Computed values

crystal  symmetry  case  functional  remark  result
a-In–Ga–Zn–O with cation ratio In:Ga:Zn = 1:2:1  -  H atom (neighbours Ga at 1.60 Å (which has 3 O); nearest O at 2.73 and 2.82 Å) at an O vacancy holding one H (charge +1; as H on metal; the missing O was bonded to 1 In, 1 Ga and 1 Zn; nearest metals Ga at 1.8 Å, Zn at 2.3 Å, In at 2.6 Å, Ga at 3.2 Å and Zn at 3.3 Å)  DFT (r2SCAN)  such values missed their lab check, which had only other elements; a learned potential made the glass  ²H quadrupole coupling C_Q (eQV_zz/h) 0.065 MHz; η_Q 0.02
a-HfO2-coated WSe2 monolayer  -  Hf atom (bonded to 4 O at 1.94 to 2.01 Å and 1 Se at 3.15 Å; 4.6 Å from the defect's centre; 1.4 Å into the amorphous HfO2 from the interface) at an O vacancy with added H (charge +3; 0.9 Å into the amorphous HfO2 from the interface) in a stack  r²SCAN ΔSCF on HSE06+D3(BJ) geometries  atoms' shifts narrowly missed their lab check; one small model of the interface; includes a wider rearrangement of the stack; an unsure alignment; atoms move off their sites; the passivant doesn't stay bonded at the defect; the frozen core made Hf's shifts 21% too large in test molecules  ΔE_B(Hf 4f) relative to the same atom in the defect-free system 0.27 eV
zirconium–oxygen bond rupture by H2O2 in water, with the oxygen–oxygen bond preserved, for the Zr(OH)3–OSi(OH)3 cluster representing zirconium silicate  -  pathway with the entering group first bound to the metal, at 1 M etchant with 3 more explicit waters  ωB97M-V/SMD//B3LYP-D4  this method missed its lab check; the metal has fewer neighbors than in many solids, so may react far more easily than its film; the metal may hold too few waters; ωB97M-V's barriers on metals are below measured ones; forms with a further bridge, which can be much lower, were left out  gas-phase electronic component of the free-energy barrier at 25 °C 41.8 kJ/mol; continuum solvation contribution to ΔG‡ at 25 °C 12.0 kJ/mol; zero-point vibrational energy (ZPVE) contribution to the Gibbs energy of activation at 25 °C -0.9 kJ/mol; thermal enthalpy contribution to the Gibbs free energy of activation at 25 °C -5.0 kJ/mol; entropy correction (-TΔS) to the Gibbs activation energy at 25 °C 9.0 kJ/mol
rutile TiO2 with 1 In_Ti and 1 H_i per 16-f.u. cell  -  most stable of the configurations tested, unstressed, P1 space group  DD-PBE0 on r²SCAN+rVV10 geometries  not checked against measurements; the rutile cell can't hold a distortion that may lower it  theoretical bandgap energy 3.20 eV
the reaction CH3CH2C* → CH3CHC* + H* on Al-terminated Ni2Al3(10-11)  -  -  rev-vdW-DF2  not checked against measurements  reaction energy for separately adsorbed reactants and products 0.30 eV
gas-phase proton-transfer reaction SiH3N(CH3)2 + H2O2 → SiH3OOH + HN(CH3)2  -  -  ωB97X-D3(BJ)  -  entropy of the singlet transition state relative to the separated reactants at 298 K and 1 bar -165.9 J/(mol K); ΔZPE‡ (singlet, relative to separated reactants) -1.0 kJ/mol
dissociation of Rh(acac)2* into Rh(acac)* and acac* on the Rh(100) surface  -  acac: acetylacetonate  harmonic transition-state theory on optB88-vdW//rev-vdW-DF2  the same calculation in rev-vdW-DF2 missed its lab check on barriers; DFT didn't follow the whole path  log10 of the forward rate coefficient in s⁻¹ at 200 °C 6.4; log10 of the forward rate coefficient in s⁻¹ at 300 °C 7.7; log10 of the forward rate coefficient in s⁻¹ at 400 °C 8.7; lg(k_rev/s⁻¹) at 300 °C, site-normalised, unit coverages 6.1
gaseous SiH3(SH)  -  name: (sulfanyl)silane  binary-encounter-Bethe (BEB) theory on Hartree-Fock orbitals with an ωB97M-V threshold  this method missed its lab check  peak value of the total electron ionisation cross-section Q_ion 8.30 Å²
4H-SiC  P6_3mc, #186  substitutional Be impurity at the Si site paired with a substitutional Be impurity at the Si site, lowest-energy structure taken separately for each charge  HSEsol  not checked against measurements  E(0/-) - E_VBM 0.31 eV; pressure coefficient of the (0/-1) transition level relative to the valence band maximum 2 meV/GPa; ∂(E_CBM − ε(0/-1))/∂P 1 meV/GPa
GaN  -  substitutional Rh impurity at the Ga site, charge +2, atom: Rh with 4 N at 1.92 to 1.95 Å, part of the defect  HSE06 ΔSCF on r²SCAN geometries  such values missed their lab check, which had only other elements  Rh 3d binding energy minus that of interstitial rhodium in charge state -1 6.62 eV
wurtzite AlN  P63mc  Ti on Al's site next to Zn on Al's site, charge -1, spin 1/2, about Cs symmetry  hybrid DFT (HSE06)  -  total aluminum spin population 0.05 electrons; total nitrogen spin population 0.07 electrons; total titanium spin population 0.88 electrons; total zinc spin population 0.00 electrons
Ni(CH2CHCH2)Cp adsorbed on Al/Ni-terminated NiAl(110) precovered with 5.3 CH3 per nm²  -  slab area 0.94 × 10⁻¹⁴ cm² per cell  r²SCAN+rVV10//rev-vdW-DF2  the same calculation in rev-vdW-DF2 missed its lab check on clean surfaces  formation energy from gas-phase (allyl)(cyclopentadienyl)nickel -0.72 eV; ΔE_ads relative to the clean surface (positive = weaker adsorption) -0.05 eV
MgZnO2, Pmc2₁ phase, with 12.5% of Mg replaced by Ce (2.6 × 10^21 cm^-3)  -  ordered alloy, periodically repeated neutral dopants, lattice constants fixed at the undoped r2SCAN values, no SOC  HSE06 on r²SCAN geometries  not checked against measurements  E_V(doped) − E_V(undoped) with the host cores aligned -0.128 eV; spectral weight P_Km(k) of the valence band edge state 87 %; Ce character of the VBM 0.4 %; energy shift of the bottom of the conduction band on doping, with the cores of the host atoms lined up -0.278 eV; conduction-band-edge spectral weight after doping 91 %; fraction of the conduction band edge state on cerium 4.4 %
amorphous SiO2 bearing 2.1 trimethylsiloxy (OSiMe3) groups and 2.1 OH per nm²  -  Cl atom (bonded to Si of the surface) of reacted BCl3 (split into CH3BCl2 (with CH3 from the slab, with no bond to the surface) and Cl (on Si)), adsorption density 0.69 nm⁻²  HSE06 ΔSCF on r²SCAN+rVV10 geometries  its lab check passed, but had no case like this; one small patch, and a learned potential made the glass; the surface is metastable, as it has a lower form; other products may be lower  Cl 2p3/2 binding energy (referenced to the vacuum level of the adsorbate-free surface, calibrated to one measured line) 204.55 eV
near-interfacial oxygen vacancy in the GeO2/Ge(111) system  -  interface 1, depth 4.7 Å into a-GeO2, 2 germanium neighbors  hybrid DFT (HSE06)  one site in one model  net spin moment of the cell at charge +1 1 μ_B; shortest Ge–Ge internuclear distance across the vacancy with defect charge q = +1 4.29 Å; Hirshfeld spin on the main spin-bearing atom, Ge, q = +1 0.61 μ_B
cubic Ni  Fm-3m, #225  free-standing (111) nanofilm (thickness 0.8 nm), thickness of 4 atomic planes  DFT-PBEsol  not checked against measurements  E − E_bulk per atom at 0 K 0.371 eV per atom; (E − E_bulk)/A at 0 K (A the nominal surface area) 2.29 J m-2
indium zinc oxide (amorphous, 1 In per 2 Zn)  -  In atom (bonded to 6 O; 3.40 Å from the defect) at an O vacancy with two H 4.1 and 4.2 Å away (charge 0; as two H on metals; the missing O was bonded to 4 In; the metals nearest to the vacant site are In at 2.3 Å, In at 2.6 Å, In at 2.6 Å, In at 2.8 Å and Zn at 3.0 Å)  DFT (r2SCAN)  such values missed their lab check, which had only other elements; a learned potential made the glass  ¹¹⁵In nuclear quadrupole coupling constant (C_Q) 287 MHz; η_Q 0.05
indium gallium oxide (amorphous, 1 In per 1 Ga)  -  In atom (bonded to 6 O; 3.88 Å from the defect) at an O vacancy holding two H (charge 0; as two H on metals; the missing O was bonded to 2 In and 1 Ga; nearest metals Ga at 1.7 Å, In at 2.2 Å, In at 2.2 Å, In at 3.6 Å and Ga at 3.7 Å)  DFT (r2SCAN)  such values missed their lab check, which had only other elements; a learned potential made the glass  ¹¹⁵In nuclear quadrupole coupling constant (C_Q) -189 MHz; η_Q 0.81
reaction Ti(N(CH3)2)2Cl2* → Ti(N(CH3)2)2Cl* + Cl* on Si-terminated C54-TiSi2(111) precovered with 8.8 Cl per nm²  -  slab area 1.36 × 10⁻¹⁴ cm² per cell  rev-vdW-DF2  the barrier may be too high, as the path starts above the reactants' lowest state; the saddle has no imaginary mode on a rigid slab; the surface itself rearranges; counts from the reactant's rearranged layer; the top may be too high, as its layer is in a higher form than the reactant's; the search may have missed a lower arrangement of the layer; may include a further rebuilding of the surface  d(Ti–Cl) at the transition state for the bond being cleaved 3.34 Å; net atomic Bader charges summed over the adsorbate in the transition state 0.01 e; change in forward activation energy on including zero-point energy 0.03 eV
amorphous Ga-Zn oxide (Ga:Zn = 5:1)  -  O atom (bonded to 2 Ga and 1 Zn at 1.83 to 2.01 Å), defect-free, quenched sample 8  r²SCAN with semicore states  such values missed their lab check; a learned potential made the glass  ¹⁷O quadrupolar coupling constant C_Q 2.99 MHz
α-Al2O3  -  substitutional Cr impurity at the Al site, charge -1, spin 2, about C1 symmetry, nucleus: Cr with 6 O at 1.97 to 2.20 Å, part of the defect and with the most spin  r²SCAN on HSE06 geometries  -  site spin magnetisation (Voronoi-cell integration) 3.611 electrons
the reactant complex of the gas-phase ligand exchange WO2Cl2 + Al(C2H5)3 → WO2(C2H5)Cl + Al(C2H5)2Cl  -  singlet  ωB97X-D3(BJ)  -  d(W–Cl) for the bond broken by the reaction 2.27 Å; Mayer bond order (MBO) of the W–Cl bond cleaved during the reaction 1.15; d(Al–C) for the bond broken by the reaction 2.09 Å; Mayer bond order (MBO) of the Al–C bond cleaved during the reaction 0.62; distance between the W and C atoms that become bonded in the reaction 2.56 Å; tungsten-carbon bond order from Mayer analysis for the bond that the reaction forms 0.40
GaP  -  P monovacancy paired with a substitutional Mg impurity at the Ga site, charge +1, spin 1/2, about C3v symmetry, nucleus: Ga with 3 P at 2.32 Å, with the most spin, mean of 3 alike  hybrid DFT (HSE06)  this charge is never the stable one; the isotropic part lacks core polarization  A_iso(⁶⁹Ga) 54.6 MHz; anisotropic part (A∥ − a_iso)/2 of the ⁶⁹Ga hyperfine interaction 30.1 MHz
single adatom of Co on Cu(100) with one quarter of its top-layer sites taken by Ge  -  -  DFT-PBEsol  the same calculation in r2SCAN+rVV10 missed its lab check on metal adatoms; the adatom is metastable, as it's lower once it enters or rearranges the surface; the added element's arrangement is assumed  adatom binding energy relative to the free atom (negative = bound) -3.672 eV
HfZrO4  Pc, #7  O monovacancy paired with a substitutional La impurity at the Zr site, polar orthorhombic phase, Hf and Zr in alternate (001) planes, charge 0, spin 1/2, on the O site with 1 Hf and 2 Zr at a mean 2.11 Å, about C1 symmetry, nucleus: La with 7 O at 2.30 to 2.81 Å, part of the defect, 3.71 Å from the atom with the most spin  PBEsol on HSE06 geometries  the isotropic part lacks core polarization  ¹³⁹La isotropic hyperfine coupling constant 354 MHz; anisotropic ¹³⁹La hyperfine coupling constant b (A∥ = a + 2b) 41.6 MHz
Ru(0001) (clean)  -  band of the bend of SiH bonded to three Ru (mixed with the antisymmetric stretch of H bonded to Ru and Si; symmetric stretch of H bonded to Ru and Si; the highest in wavenumber of 3 such; one mode per cell) at the reacting site before the step Cl* + SiH3* → SiH3Cl (earlier: SiH3Cl dissociates at its bond to Cl), computational cell 1.0 nm² in area  r²SCAN+rVV10  -  weight of the assigned motion in the band 42 %
an O vacancy with added N near the interface of SiO2 on Si(001) (model 3)  -  5.6 Å into the amorphous SiO2 from interface 1  HISS  one site in one model; the same calculation in HSE06 missed its lab check  E_t − E_v (0/-1), Si 0.12 eV
Zn at the coherent interface of Ir(111) with Ru(0001)  -  substituting for Ir 1.1 Å from the interface plane, one solute atom per 0.77 nm², matched at 1:1 surface cells, rotated by 0°, Ru strained by 0.5% and 0.5%  DFT (r2SCAN)  not checked against measurements; an idealized interface, with no sites tried inside the Ru  segregation energy relative to a substitutional site in bulk Ir (negative = favorable segregation) 0.38 eV
indium gallium oxide (amorphous, 1 In per 2 Ga)  -  H atom (neighbours Ga at 1.66 Å (which has 4 O), In at 2.10 Å (6 O); nearest O at 2.53 and 2.60 Å) at an O vacancy holding one H (charge 0; as H on metal; the missing O was bonded to 2 In and 2 Ga; nearest metals Ga at 1.7 Å, Ga at 2.3 Å, In at 2.4 Å, In at 2.6 Å and Ga at 3.6 Å)  LAK on r²SCAN geometries  a learned potential made the glass; it may ionize in a larger cell; this form is never the stable one in HSE06  s-like net spin within the atom's PAW radius 0.002 electrons
(0001) face of β-Si3N4 bearing 6.0 NH2 and 6.0 NH per 100 Å²  -  reaction N-H* + GeF4 → N-GeF3* + HF (first ligand exchange), simulation box cross-sectional area: 1.50 nm2  rev-vdW-DF2//r²SCAN+rVV10  not checked against measurements  energy change on reactant adsorption (adsorbed minus separated) -1.35 eV; overall reaction energy ΔE (isolated reactants → isolated products) -0.36 eV; energy change on going from infinitely separated reactants to surface-bound products, before any desorb -0.60 eV; ΔE_des (gaseous product) 0.24 eV
gaseous MoCl3(NCMe)⁻  -  triplet, rearranged, anion of: (acetonitrile)trichloromolybdenum  PBE0-D3(BJ)//ωB97X-D3(BJ)  the singlet is spin-contaminated, so the true gap may differ much  ΔE_elec(singlet − triplet) 0.26 eV
CH2NH2(ads) → CHNH2(ads) + H(ads) on Al-terminated D023-ZrAl3(110)  -  -  rev-vdW-DF2  not checked against measurements  reaction energy for separately adsorbed reactants and products 0.87 eV